Calculated properties

DFT (r2SCAN) run on CCdFO3Rb (space group No. 188) finished: enthalpy of formation = -1.93 eV/atom